First-principles data

crystal, case, theory, remark, "Al 2p3/2 binding energy (referenced to the vacuum level of the adsorbate-free surface, calibrated to one measured line) [eV]"
clean (10-10) surface of AlN, "surface Al atom (bonded to 3 N, and to O of the adsorbate; level with the adsorbate-free surface's top heavy atom; Al-N 1.78 to 1.87 Å, Al-adsorbate O 1.97 Å) beside intact adsorbed CoCp(CO)2, areal coverage of 1.08 per square nanometer", PBEsol ΔSCF on r2SCAN+rVV10 geometries, "its lab check passed, but had no case like this; its calibration, in a metal, may not carry over", 78.03